First-principles data

Task: estimate the HSE06 on r2SCAN geometries (VASP) result for one Sc atom in place of Si at a (4,4) stacking fault (quadruple Shockley type) on the (0001) plane of SiC (P6$_{3}$mc) (polytype 4H, Zhdanov numbers along the outward normal of the Si face, net charge -1) (remark: not checked against measurements; uncertain by about 0.01 eV from the potential step across the fault).
Answer: segregation energy (on the site nearest the fault plane, negative if bound, from the bulk's cubic site, from the side of the polar fault on which the guest's energy is lower) 0.370 eV and segregation energy (on the lowest site near the fault, negative if bound, from the bulk's cubic site, from the side of the polar fault on which the guest's energy is lower) 0.149 eV

Task: estimate the PBEsol on rescaled r2SCAN geometries (VASP) result for tellurium replacing antimony at the intrinsic stacking fault on the (111) plane in InSb (F-43m) (defect charge of +1) (remark: not checked against measurements; uncertain by about 0.005 eV from the potential step across the fault).
Answer: segregation energy (on the site nearest the fault plane, negative if bound, from the side of the polar fault on which the guest's energy is lower) -0.023 eV

Task: estimate the r2SCAN result for arsenic replacing copper at the intrinsic stacking fault on the (111) plane in Cu (Fm-3m) (remark: not checked against measurements).
Answer: segregation energy (on the site nearest the fault plane, negative if bound) -0.134 eV

Q: What does r2SCAN+rVV10 on rescaled rev-vdW-DF2 geometries give for Si-terminated hexagonal MoSi$_{2}$(10-11) with one Mo atom 2.4 Å below the surface replaced by Cl (Cl does not stay on-site when relaxed) (remark: the same calculation in rev-vdW-DF2 missed its lab check on pure metals; metastable, as a structure with a displaced host atom lies over 1 eV lower; reference state: a host atom moved far off its site)?
A: The segregation energy (from the like site 4.6 Å deep, negative if this site is favored) is 0.13 eV.